Compound, Symmetry, System, Functional, M_tot per cell [μB], Largest local spin magnetic moment μ_spin [μB]
Na2GeO3, Cmc21, "Ga substituting for Ge, 1 in 6", revPBE+D3(BJ), 1, 0.325
Li2NbBiO6, R3, "neutral point defect Bi_i, simulation box of 40 atoms", r2SCAN, 1, 0.189